Computed values

A neutral Lu vacancy in LuF3 (space group P-3c1) (24-atom cell) was studied in DFT-PBE (remark: doubtful), where its total spin magnetic moment of the cell equals 2.164 μ_B and its largest atomic spin magnetic moment equals 0.526 μ_B.
Within DFT-PBEsol, the (010) face of ordered Hf0.5Ti0.5Si (space group Pmc21) (film 15.3 angstroms in thickness) is found to have an average nearest-neighbor distance of 2.506 Å, a slab thickness d between the centres of the outermost atoms of 14.37 Å and a separation of the closest pair of atoms of 2.377 Å.
O-site N (N_O) in rutile-type ruthenia (site fraction 1/16) was studied in DFT-PBEsol, where its substitutional energy equals 2.31 eV.
Within MACE-MPA-0 (machine-learned potential), the (11-20) surface of CoCu2 (space group P-3m1) (6.2 Å film) is found to have a surface energy of 1.81 J m-2.